Calculated properties

Calculations on AuPdSr2N [P4/mmm] with HSE06 hybrid DFT yield an elastic stiffness coefficient c44 of 23.16 GPa, a Poisson's ratio (Voigt–Reuss–Hill average) of 0.267, an isotropic aggregate VP of 3.898 km/s, a polycrystalline transverse sound velocity of 2.199 km/s and a Debye characteristic temperature from elastic data of 257.7 K.